{"formula": "NiB", "sg": "I41/amd", "xc": "PBEsol", "K0 [GPa]": 281}